{"compound": "defect chalcopyrite CdIn2Te4", "method": "HSE06+D3", "net magnetic moment μ [Bohr magnetons per atom]": 0.00}
{"compound": "MnFe4", "space_group": "Fmmm", "method": "revTPSS", "net magnetic moment μ [Bohr magnetons per atom]": 1.88}
{"compound": "NaMg3(HAsO4)2(AsO4)", "space_group": "C2/c", "method": "r2SCANh", "net magnetic moment μ [Bohr magnetons per atom]": 0.00}
{"compound": "PtAg7", "space_group": "Fm-3m", "method": "revTPSS", "net magnetic moment μ [Bohr magnetons per atom]": 0.00}
{"compound": "Bi4O5I2", "space_group": "P21/c", "method": "r2SCAN+rVV10", "net magnetic moment μ [Bohr magnetons per atom]": 0.00}
{"compound": "CuBSeS", "space_group": "Cc", "method": "rev-vdW-DF2", "net magnetic moment μ [Bohr magnetons per atom]": 0.00}
{"compound": "antiperovskite Sr3BiN", "method": "DFT-r2SCAN", "net magnetic moment μ [Bohr magnetons per atom]": 0.00}
{"compound": "intermetallic Ca2Rh3Al", "space_group": "R-3m", "method": "DFT-r2SCAN", "net magnetic moment μ [Bohr magnetons per atom]": 0.00}